Ga-Zn-O in the amorphous phase (Ga:Zn at. ratio 1:5), H atom (neighbours Ga at 1.74 Å (which has 3 O), Ga at 1.74 Å (3 O); nearest O at 2.64 and 2.65 Å) at an O vacancy holding one H (charge +1; as H on metal; the missing O was bonded to 2 Ga and 1 Zn; nearest metals Ga at 1.9 Å, Ga at 2.0 Å, Zn at 2.6 Å, Zn at 3.0 Å and Zn at 3.4 Å) by LAK on r2SCAN geometries (remark: such values missed their lab check, which had only other elements; a learned potential made the glass) -> quadrupole coupling C_Q of ²H 0.060 MHz, field-gradient asymmetry η 0.44